First-principles data

| formula | symmetry | case | functional | remark | substitutional energy [eV] |
|---|---|---|---|---|---|
| chalcopyrite copper aluminium ditelluride | - | Pd_Al defect, 1 in every 8 substituted | HSE06 | doubtful: it includes the strain energy of another functional's geometry | 2.11 |
| lanthanum bismuth oxide La3BiO | R-3m | F_O defect, 1 in every 7 substituted | r2SCAN | - | 0.91 |
| Cu-Sn compound CuSn2 | Fm-3m | Sb_Sn defect, 1 in every 16 substituted | optB88-vdW | doubtful: it includes the strain energy of another functional's geometry | 0.05 |
| Ba5Au2Ga | Fmmm | Li substituting for Au, 1 in 8 | BEEF-vdW | doubtful: it includes the strain energy of another functional's geometry | 1.71 |
| rhodium tantalum oxide RhTaO4 | P2/c | Mn_Rh defect, 1 in every 4 substituted | HSE06 | doubtful: it includes the strain energy of another functional's geometry | -2.25 |
| SrAu2Cu | R-3m | Ni substituting for Cu, 1 in 8 | PET-OMat-S (machine-learned potential) | - | 0.38 |
| TiNbMo6 | P4/mmm | W substituting for Mo (site 2 of 3), 1 in 24 | PBEsol | - | -0.08 |
| scandium bismuth indium oxide ScBi2InO6 | R3 | Cd_Bi defect (site 2 of 2), 1 in every 8 substituted | HSE06 | - | 2.00 |
| Sn6SiO8 | F-43m | Bi_Si defect, 1 in every 4 substituted | LDA | doubtful: it includes the strain energy of another functional's geometry | 6.54 |
| scandium sulfide Sc3S4 | P-1 | Cl_S defect (4-fold site), 1 in every 16 substituted | PBEsol | - | 0.08 |
| CaCo2Si2N | I4/mmm | B_N defect, 1 in every 5 substituted | PBEsol | - | 3.37 |
| B2 iron monosilicide | - | Ge_Si defect, 1 in every 16 substituted | PBEsol | - | 1.29 |
| stannite Cu2CdSiTe4 | - | Pd_Cu defect, 1 in every 8 substituted | PBEsol | - | 0.21 |
| double perovskite Sr2AlTaO6 | Fm-3m | Cd substituting for Ta, 1 in 4 | r2SCAN | - | 13.38 |
| Ca3Ni4Cu4 | I-42m | Ag substituting for Cu, 1 in 12 | PBEsol | - | 0.04 |
| cobalt nickel sulfide Co5NiS8 | F-43m | Au_Ni defect, 1 in every 4 substituted | BEEF-vdW | - | 1.28 |
| Ta2N | P-31m | W substituting for Ta, 1 in 18 | AM05 | doubtful: it includes the strain energy of another functional's geometry | 1.30 |
| chalcopyrite zinc silicon diarsenide | I-42d | Ni_Zn defect, 1 in every 8 substituted | r2SCAN | - | 1.13 |
| HgZn2SSe2 | Pm | Al_Zn defect (site 2 of 4), 1 in every 8 substituted | HSE06 | doubtful: it includes the strain energy of another functional's geometry | 0.73 |
| V-Mo-Mn compound V2MoMn | Fm-3m | Zn_Mn defect, 1 in every 8 substituted | PET-OMat-S (machine-learned potential) | - | 0.77 |
| La4GeAs2 | I-42d | In_Ge defect, 1 in every 4 substituted | HSE06 | - | 1.19 |
| cubic ReO3 | Pm-3m | Se substituting for O, 1 in 24 | r2SCAN | doubtful | 4.61 |
| Ta-Mo-Ru-Pt compound TaMoRu3Pt3 | P-6m2 | Ag_Ru defect, 1 in every 9 substituted | optB86b-vdW | doubtful: it includes the strain energy of another functional's geometry | 1.03 |
| Mg3Y3RhCuZn | P3 | La_Y defect, 1 in every 9 substituted | BEEF-vdW | doubtful: it includes the strain energy of another functional's geometry | 0.12 |